Stillinger-Weber (force field) gives ordered Hg0.5Zn0.5Se in P3m1 (remark: without LO-TO splitting) a highest-frequency Γ mode without LO–TO splitting of 317 1/cm.
DFT-LDA predicts that SnHgS2 in P-4m2 (remark: without LO-TO splitting) has a highest-frequency Γ mode without LO–TO splitting of 240 1/cm.